Q: What does r²SCAN+rVV10 give for a short-circuited V(001)/PbTiO3(001)/V(001) capacitor with a tetragonal P4mm film (16 cation planes thick, ending in TiO2 below and PbO above, bcc V strained to fit the film, abrupt single-domain model, polarized away from the top interface, at the interface that the polarization points away from) (remark: not checked against measurements; the electrode is strained by up to 7.9%)?
A: The interfacial O–V contact density (O in the film, V in the electrode) is 6.6 per nm², the length of the shortest contact between oxygen in the film and vanadium in the electrode is 1.75 Å, the avg. contact length, film O to electrode V is 1.75 Å, the interfacial Pb–V contact density (Pb in the film, V in the electrode) is 33.2 per nm², the length of the shortest contact between lead in the film and vanadium in the electrode is 2.79 Å and the avg. contact length, film Pb to electrode V is 3.38 Å.